Computed values

DFT-r2SCAN run on Ti4Si3Ge (Fmmm), -1.2% uniaxial strain along [001] finished: lattice parameter along the a axis = 7.312 Å, lattice parameter b = 7.614 Å, c-axis length = 8.489 Å, calculated density = 4.896 g/cc, mean NN distance = 2.639 Å, minimum distance from Ge to its nearest neighbors = 2.639 Å